Simulation summary

According to r2SCAN, PrFe2Si2 (space group I4/mmm) (remark: metallic, and in good metals electrons carry most of the heat) has a bulk over shear modulus of 1.71, a longitudinal sound speed of 5.84 km/s, a transverse sound speed of 3.35 km/s, a mean sound speed of 3.72 km/s, a Debye temperature of 433 K and a minimum lattice thermal conductivity of 1.1 W/(m K).